{"compound": "MoSi2", "space_group": "I4/mmm", "system": "interstitial B next to a vacancy of Mo, in a hole beside the vacant site", "method": "r2SCAN meta-GGA", "remark": "not checked against measurements", "formation energy relative to that of off-center B on Mo's site [eV]": -0.69, "relative formation energy of B (most stable site = 0) under extreme Mo-rich conditions, at which a native defect forms at no energy cost [eV]": 7.34, "relative formation energy of B (most stable site = 0) under extreme Si-rich conditions, at which a native defect forms at no energy cost [eV]": 0.00, "formation energy relative to the most stable B site, at the midpoint of the chemical potential range [eV]": 2.92}